[r2SCAN] H1 Zr18 (R-3m, No. 166): ΔH_f = -0.01 eV per atom